Computed values

LaO6SrTaZn [P21] | DFT-HSE06 | calculated energy gap 5.72 eV